First-principles data

| crystal | space group | system | theory | remark | result | observed |
|---|---|---|---|---|---|---|
| CdMgSi2As4 | No. 82 | +1.2% strain applied along the [110] axis | rev-vdW-DF2 | - | calculated smallest direct gap 1.031 eV | - |
| Fr2AsOCl5 | No. 107 | - | r²SCAN | - | density 4.250 g/cm³; mean distance to the nearest neighbour 2.490 Å; lattice constant a 7.188 Å; lattice constant c 10.80 Å; mean distance from Cl to its nearest neighbour 2.370 Å | - |
| NaBrF2 | No. 194 | - | PET-MAD-S 1.6+D3(BJ) (machine-learned potential) | without LO-TO splitting | highest zone-center phonon 511 cm-1 | - |
| Sn2WZrS8 | No. 12 | - | r²SCAN | - | volume 23.6 Å³/atom | - |
| CoFe5 | No. 65 | - | rev-vdW-DF2 | - | magnetic moment 2.34 μB/atom | - |
| La2P | No. 141 | - | GGA-PBEsol | - | resistivity at 300 K 57.2 μΩ cm | - |
| TiPtNiZn | I-4m2 | -1.5% uniaxial strain along [100] | vdW-DF-cx | - | mean Fermi velocity 1.692 10⁵ m/s; energy relative to the unstrained cell 0.552 meV/atom; uniaxial stress, positive in tension -0.955 GPa | - |
| Y3InN | Pm-3m | - | rMS-RPBEl | - | volume 22.5 Å³/atom | - |
| Ga5InPSb5 | No. 25 | - | HSE06 | - | calculated band gap 0.57 eV | - |
| zinc(II) selenide (ZnSe) | No. 156 | - | r²SCAN | - | calculated smallest direct gap 1.876 eV | ZnSe (F-43m): band gap = 2.82 eV |
| BaPdSnSi2 | I4mm | +4.5% shear strain between [001] and [110] | HSE06 | - | lowest optical phonon at the zone centre (negative if imaginary) 85.91 cm⁻¹ | - |
| Zn3Hg2STe4 | No. 160 | - | Stillinger-Weber (force field) | - | elastic constant C44 18.28 GPa; Poisson's ratio (Hill average) 0.350; longitudinal speed of sound in a polycrystal 3.351 km/s; transverse speed of sound in a polycrystal 1.609 km/s; elastic Debye temperature 176.8 K | - |
| HfNi6Ge | P-6m2 | - | r²SCAN | - | calculated band gap 0.00 eV | - |
| TaRhCo4 | F-43m | - | LDA | - | density of states within about 0.2 eV of the Fermi level 1.766 states/eV per atom; spin polarisation near the Fermi level -57.82 %; largest spin moment on one atom 1.206 μB | - |
| Ca2Rh3Co2B4 | Fmmm | - | SevenNet-0 (machine-learned potential) | - | shear modulus (Hill average) 49.38 GPa; Young's modulus (Hill average) 134.0 GPa; Poisson's ratio (Hill average) 0.357; longitudinal speed of sound in a polycrystal 5.890 km/s; transverse speed of sound in a polycrystal 2.779 km/s; elastic Debye temperature 396.1 K | - |
| TiSb2 | I4/mmm | - | HSE06 | - | calculated band gap 0.00 eV | - |
| germanium ditelluride (GeTe2) | No. 139 | - | r²SCAN+rVV10 | - | formation energy 0.06 eV/atom | - |
| Ag2CaBaTe2F2 | No. 99 | - | PET-MAD-S 1.6 (machine-learned potential) | without LO-TO splitting | highest zone-center phonon 259 cm-1 | - |
| Rb2ZrBr5I | I4mm | - | PET-MAD-S 1.6 (machine-learned potential) | - | volume 36.3 Å³/atom | - |
| CrB | Cmcm | +2.4% shear strain between [100] and [010] | r²SCAN | - | lowest optical phonon at the zone centre (negative if imaginary) 286.8 cm⁻¹ | - |
| Co4NbTa3Ge4 | No. 215 | +1% strain applied along the [110] axis | r²SCAN | - | energy relative to the unstrained cell 1.351 meV/atom; uniaxial stress, positive in tension 2.856 GPa | - |
| ZrSiO4 | I41/amd | +4.5% biaxial strain in the (110) plane | HSE06+BSE | - | binding energy of the lowest direct exciton 0.862 eV; energy of the lowest bright exciton 5.491 eV; refractive index at 589 nm with excitons 2.066 | unstrained ZrSiO4 (zircon, I41/amd): refractive index = 1.923 (white light) |
| CaAgGaSe2S | P1 | - | PET-OMat-S (machine-learned potential) | - | formation energy -0.94 eV/atom | - |
| NbTaBaO6 | No. 8 | +1.5% strain applied along the [001] axis | r²SCAN | without LO-TO splitting | highest zone-center phonon 847 cm-1 | - |